Calculated properties

GGA-PBEsol gives cobalt-doped ZrO₂ in the polar Pca2_1 phase, Co on 9.38% of cation sites with compensating V_O on 4.69% of O sites (stress-free, Zr₂₉Co₃O₆₁ SQS supercell, one configuration) (remark: the gap is narrow, which makes responses unsure) a mean static dielectric constant at fixed strain of 25.1, a κ along the long axis a (static, fixed strain) of 22.7, a κ along b (static, fixed strain) of 25.8 and a κ along the polar axis c (static, fixed strain) of 26.8.